Simulation summary

Task: estimate the DFT (r2SCAN) result for RuO3 (R-3c).
Answer: energy of formation -0.77 eV per atom

Q: What does DFT (r2SCAN) give for MgHfO3 (R-3)?
A: The energy of formation is -3.41 eV per atom.

Q: What does DFT (r2SCAN) give for CaCoCrWSe6 (P1)?
A: The energy of formation is -0.85 eV per atom.

Task: estimate the DFT (r2SCAN) result for MgZn2-type Mo2Ni3Si.
Answer: energy of formation -0.34 eV per atom

Q: What does r2SCAN+rVV10 give for ErZrSbO5 (Pbca) (non-spin-polarized)?
A: The energy of formation is -3.12 eV per atom.

Q: What does DFT (r2SCAN) give for HfSi2N4 (R-3m)?
A: The energy of formation is -1.26 eV per atom.

In experiments on NaI (Fm-3m), the formation enthalpy is -69.28 kcal/mol (291 K).
Q: What does DFT (r2SCAN) give for NaI (P63/mmc)?
A: The energy of formation is -1.47 eV per atom.

Q: What does r2SCAN+rVV10 give for NiGaTe2 (I-42d)?
A: The energy of formation is -0.22 eV per atom.

Q: What does r2SCAN+rVV10 give for Ir10B3Sb3 (P-1) (no spin)?
A: The energy of formation is -0.10 eV per atom.

Task: estimate the r2SCAN+rVV10 result for MnCH3PO3·H2O (Pnma).
Answer: energy of formation -1.29 eV per atom

Task: estimate the r2SCAN+rVV10 result for Nb3SbS6 (P63/mcm).
Answer: energy of formation -1.11 eV per atom

Task: estimate the DFT (r2SCAN) result for MgMn2ZnSn2 (P4mm).
Answer: energy of formation -0.06 eV per atom

Q: What does r2SCAN+rVV10 give for Bi2NbO5 (P-1)?
A: The energy of formation is -2.02 eV per atom.

Q: What does DFT (r2SCAN) give for BaYCu2O5 (P4/mmm)?
A: The energy of formation is -2.12 eV per atom.

Task: estimate the DFT (r2SCAN) result for AcFe5P3 (Cmcm).
Answer: energy of formation -0.56 eV per atom

Q: What does r2SCAN+rVV10 give for Mg4In14Sb17 (I-4m2)?
A: The energy of formation is -0.23 eV per atom.